[r2SCAN+rVV10] Ag2BaGeS4 in I-42m: magnetic moment per atom = 0.00 μB/atom
[DFT-r2SCAN] Ti10Sr12GeSiO36 in P2/m: magnetic moment per atom = 0.00 μB/atom
[r2SCAN+rVV10] Zn8Cd7EuTe8Se8 in R3m (remark: the magnetic order is undecided): magnetic moment per atom = 0.00 μB/atom
[DFT-HSE06] VSc7O12 in C2/c (remark: the magnetic order is undecided): magnetic moment per atom = 0.00 μB/atom
[DFT-r2SCAN] SnGe6As in P-3m1: magnetic moment per atom = 0.00 μB/atom
[r2SCAN+rVV10] Os2Sn3Ti3O16 in Pmm2: magnetic moment per atom = 0.00 μB/atom
[DFT-r2SCAN] Ti5Sc3N5 in C2/m: magnetic moment per atom = 0.00 μB/atom
[BEEF-vdW] TaSr2LiO5 in Ima2: magnetic moment per atom = 0.00 μB/atom
[r2SCAN+rVV10] VNiCuO4 in Cmcm: magnetic moment per atom = 0.00 μB/atom
[DFT-r2SCAN] Pb3O4 in P-421c: magnetic moment per atom = 0.00 μB/atom
[DFT-r2SCAN] Ni2CoSi6 in Immm: magnetic moment per atom = 0.00 μB/atom
[DFT-HSE06] Ta3Cd4SbO14 in R-3m: magnetic moment per atom = 0.00 μB/atom
[DFT-r2SCAN] Ni3Ge2Si in P21/c: magnetic moment per atom = 0.00 μB/atom
[DFT-HSE06] Be2LiBO4 in I-42m: magnetic moment per atom = 0.00 μB/atom
[r2SCAN+rVV10] Ta2LaO6 in C2/m: magnetic moment per atom = 0.00 μB/atom
[DFT-HSE06] Cs3LuH6 in P-1: magnetic moment per atom = 0.00 μB/atom